First-principles data

Crystal & Space group & System & Method & Remark & Result \\
\hline
orthorhombic-phase (100) Hf0.5Zr0.5O2 on top of a-SiO2 & - & Zr atom (bonded to 6 O at 2.04 to 2.30 Å and 1 Si at 2.76 Å; 2.1 Å from the defect's centre; 1.3 Å into the orthorhombic Hf0.5Zr0.5O2 from the interface) at an O vacancy (charge -2; 0.4 Å into the orthorhombic Hf0.5Zr0.5O2 from the interface) in a stack & r2SCAN ΔSCF on HSE06 geometries & atoms' shifts narrowly missed their lab check; one small model of the interface; the alloy is an ordered stand-in & core-level Zr 3d binding-energy shift (relative to the mean line inside the orthorhombic Hf0.5Zr0.5O2 without the defect) -1.62 eV \\
non-crystalline In2O3 & - & In atom (bonded to 5 O; 3.86 Å from the defect) at interstitial H (charge -1; as H on metal; nearest metals In at 1.9 Å, In at 2.0 Å, In at 2.8 Å, In at 3.3 Å and In at 3.6 Å) & LAK on r2SCAN geometries & such values missed their lab check, which had only other elements; a learned potential made the glass; usually not the lowest form at this charge & quadrupole coupling C_Q of ¹¹⁵In 90 MHz \\
NiAl3 & Pnma & cementite-type structure, axes c < a < b, in tension along [001], other stresses relaxed & r2SCAN & - & transverse strain (perpendicular to the load and to [100], at 13.8% tensile strain) -3.4 %; transverse strain (perpendicular to the load and to [100], at 15% tensile strain) -3.6 %; transverse strain (perpendicular to the load and to [100], at 16.2% tensile strain) -3.9 %; transverse strain (perpendicular to the load and to [100], at 17.5% tensile strain) -4.1 % \\
adsorbed Al monomer on compressively strained Ni(111) (1.5%, biaxial) & - & - & r2SCAN+rVV10 & this method missed its lab check on metal adatoms & adsorption energy from the free atom (negative if bound) -4.109 eV \\